DFT results

[r²SCAN] InGaZnO4 in the amorphous phase, O atom (bonded to 2 Ga and 1 Zn; 3.65 Å from the defect) at interstitial H (charge +1; as a hydroxyl; nearest metals Zn at 2.3 Å, Ga at 2.5 Å, Zn at 2.6 Å, Ga at 2.7 Å and Zn at 3.4 Å) (remark: such values missed their lab check; a learned potential made the glass): C_Q(¹⁷O) = 4.86 MHz, electric-field-gradient (EFG) asymmetry η = 0.07